GW (G₀W₀@PBE) predicts that cubic KNbCl₆ (F4̄3m) (under biaxial strain of +2.4% in the (001) plane) has a calculated minimum direct energy gap of 4.177 eV.